DFT results

When CsYSnCl6 (P312) (-0.75% equibiaxial strain in (0001)) is calculated with mBEEF, the calculated band gap is 4.35 eV.
When CaCdO2 (R-3m) is calculated with SevenNet-l3i5 (machine-learned potential), the formation energy is -2.01 eV/atom.
We ran MACE-MPA-0 (machine-learned potential) on Nb2Pd (I4/mcm) and found that its lowest optical phonon at the zone centre (negative if imaginary) is 77.92 cm⁻¹.
When HgPb2Sn2Te5 (Imm2) is calculated with DFT-PBEsol (remark: without LO-TO splitting), the highest zone-center phonon is 118 cm-1.
We ran DFT-r2SCAN on Ta5NbC3 (Cm) and found that its calculated band gap is 0.00 eV.
We ran DFT-PBEsol on tetragonal CsO2 (I4/mmm) and found that its density of states within about 0.2 eV of the Fermi level is 2.176 states/eV per atom, its mean Fermi velocity is 1.027 10⁵ m/s, its Drude plasma energy (mean over directions) is 1.896 eV, its Drude plasma energy (in the basal plane) is 1.460 eV, its Drude plasma energy (along c) is 2.553 eV and its resistivity times mean free path, ρλ (mean over directions) is 13.98 10⁻¹⁶ Ω m².
We ran DFT (LDA) on ScTl2InCl6 (R3) (+3% [1-100] uniaxial strain) and found that its calculated band gap is 2.54 eV.
When Ag2BiGaSe4 (I-4) is calculated with PET-MAD-S 1.6 (machine-learned potential) (remark: without LO-TO splitting), the highest zone-center phonon is 218 cm-1.
When ordered AlSb0.4As0.6 (Cm) is calculated with SCAN+rVV10 (remark: doubtful: it includes the strain energy of another functional's geometry), the formation energy is -0.40 eV/atom.
When KNaIn2I3Br (Pm) is calculated with DFT-HSE06, the mean distance from I to its 6 nearest neighbours is 3.492 Å and the mean distance from Br to its 6 nearest neighbours is 3.366 Å.
When ordered Ba2.5Sr0.5Zn (I4/mmm) is calculated with PET-MAD-S 1.6 (machine-learned potential), the volume is 47.1 Å³/atom.
When Ga2BAs3 (P3m1) is calculated with HSE03, the calculated smallest direct gap is 0.589 eV.
When HfSi2GeO8 (Cmm2) is calculated with DFT (LDA), the formation energy is -2.88 eV/atom.
When MgHfIrIn (F-43m) is calculated with DFT-PBEsol, the formation energy is -0.37 eV/atom.
When ordered TaSi0.5Ge1.5 (P3m1) is calculated with DFT-HSE06, the lowest optical phonon at the zone centre (negative if imaginary) is -34.53 cm⁻¹.
When LiCuP2 (C2/m) is calculated with r2SCAN-L, the volume is 17.7 Å³/atom.